Simulation summary

1. the reaction TiBr4* + SiI3* → TiBr3* + SiBrI3* on Si-terminated C54-TiSi2(111): r2SCAN+rVV10//rev-vdW-DF2 (remark: the same calculation in rev-vdW-DF2 missed its lab check; further bonds break past the saddle; the top lies below the separated reactants or products) reaction barrier referenced to the separately adsorbed reactants 0.75 eV
2. elementary step CCHCHC* + O* → CCHCC* + OH* on Co(0001): rev-vdW-DF2 (remark: this method missed its lab check) reaction barrier referenced to the separately adsorbed reactants 1.83 eV
3. the reaction WBr5* + BH2* → WBr4* + BH2Br* on W(110): RPBE//rev-vdW-DF2 (remark: only an estimate, as no saddle converged) reaction barrier referenced to the separately adsorbed reactants 0.32 eV
4. elementary step CCHO* + O* → CCO* + OH* on Mo(111): RPBE//rev-vdW-DF2 reaction barrier referenced to the separately adsorbed reactants 1.23 eV
5. reaction Me-amd* + O* → CH3NC(CH3)NCH2* + OH* on Ru(10-15), Me-amd: N,N'-dimethylacetamidinate: r2SCAN+rVV10//rev-vdW-DF2 (remark: the same calculation in rev-vdW-DF2 missed its lab check) reaction barrier referenced to the separately adsorbed reactants 1.64 eV
6. Si₃H₈(a) + F(a) → SiH₃SiH₂SiH₂(a) + HF(a) on Mo₃Si(110) (Si-terminated): RPBE//rev-vdW-DF2 reaction barrier referenced to the separately adsorbed reactants 1.64 eV
7. surface reaction MoO(OH)Cl₂(ads) + H(ads) → MoOCl₂(ads) + H₂O(ads) on Mo/N-terminated β-Mo₂N(001): rev-vdW-DF2 (remark: this method missed its lab check) reaction barrier referenced to the separately adsorbed reactants 2.05 eV
8. AlH(CH₃)₂Cl* + Ir(CO)₃* → Ir(CH₃)(CO)₃* + AlH(CH₃)Cl* step on the (110) surface of IrAl with mixed Al/Ir termination: rev-vdW-DF2 (remark: this method missed its lab check; a bond is so stretched that an adsorbate may be little more than its pieces) reaction barrier referenced to the separately adsorbed reactants 1.56 eV
9. the reaction CH3CH* + O* → CH3C* + OH* on Rh(111): r2SCAN+rVV10//rev-vdW-DF2 (remark: the same calculation in rev-vdW-DF2 missed its lab check; only an estimate, as no saddle converged; the slab's lower magnetic state isn't used) reaction barrier referenced to the separately adsorbed reactants 0.83 eV
10. reaction Ir(EtCp)(chd)* + O* → Ir(EtCp)* + cyclo[CH(O)CHCH2CH2CHCH]* on Ir(111), chd: 1,3-cyclohexadiene: RPBE//rev-vdW-DF2 (remark: the path may rise further; only an estimate, as no saddle converged) reaction barrier referenced to the separately adsorbed reactants 1.29 eV
11. ScBr₃* + AlCl₂* → AlBrCl₂* + ScBr₂* step on the (111) surface of Al₃Sc with mixed Al/Sc termination: optB88-vdW//rev-vdW-DF2 (remark: the same calculation in rev-vdW-DF2 missed its lab check; the barrier may be too low, as DFT didn't follow the whole path; the top lies below the separated reactants or products) reaction barrier referenced to the separately adsorbed reactants 0.59 eV
12. H₂* + Cl* → HCl* + H* on NiAl (110), mixed Al–Ni terminated surface: optB88-vdW//rev-vdW-DF2 (remark: the same calculation in rev-vdW-DF2 missed its lab check; DFT didn't follow the whole path) reaction barrier referenced to the separately adsorbed reactants 0.93 eV
13. NH₃(a) + F(a) → NH₂(a) + HF(a) on Al₃Ta(110) (Al-terminated): rev-vdW-DF2 (remark: this method missed its lab check; a lower minimum lies just before the saddle) reaction barrier referenced to the separately adsorbed reactants 1.40 eV
14. the reaction Ti(N(CH3)2)2Cl2* + Al(CH3)3* → Ti(N(CH3)2)2Cl* + Al(CH3)3Cl* on Al-terminated γ-TiAl(110): rev-vdW-DF2 (remark: this method missed its lab check; the saddle is only one stage's, and another may be higher; DFT didn't follow the whole path) reaction barrier referenced to the separately adsorbed reactants 0.81 eV
15. the reaction cyclo[CH(O)CH2CH2CHCHCH2CH2CH]* + O* → cyclo[C(O)CH2CH2CHCHCH2CH2CH]* + OH* on Cu(111): rev-vdW-DF2 (remark: this method missed its lab check) reaction barrier referenced to the separately adsorbed reactants 0.89 eV
16. SiF* + H* → HF* + Si* on an Si-terminated Mo₅Si₃(110) slab: optB88-vdW//rev-vdW-DF2 (remark: the same calculation in rev-vdW-DF2 missed its lab check) reaction barrier referenced to the separately adsorbed reactants 2.53 eV
17. reaction of adsorbed Si₂H₆ with adsorbed Br to form adsorbed SiH₃SiH₂ and adsorbed HBr on the Si-terminated (112) surface of WSi₂ in the tetragonal structure: rev-vdW-DF2 (remark: this method missed its lab check; a lower path, on which other bonds change too, may exist) reaction barrier referenced to the separately adsorbed reactants 1.24 eV
18. reaction Ti(N(CH3)2)2Cl2* + Al(N(CH3)2)2* → Al(N(CH3)2)2Cl* + Ti(N(CH3)2)2Cl* on Al-terminated Al3Ti(110): optB88-vdW//rev-vdW-DF2 (remark: the same calculation in rev-vdW-DF2 missed its lab check) reaction barrier referenced to the separately adsorbed reactants 0.89 eV
19. the reaction CHC* + O* → C2* + OH* on Pt(111): rev-vdW-DF2 (remark: this method missed its lab check) reaction barrier referenced to the separately adsorbed reactants 1.50 eV
20. reaction Ir(Me-amd)(CO)2* + H* → Ir(CO)2* + HMe-amd* on Si-terminated IrSi(011) (axes b < a < c), HMe-amd: N,N'-dimethylacetamidine, Me-amd: N,N'-dimethylacetamidinate: r2SCAN+rVV10//rev-vdW-DF2 (remark: the same calculation in rev-vdW-DF2 missed its lab check) reaction barrier referenced to the separately adsorbed reactants 0.54 eV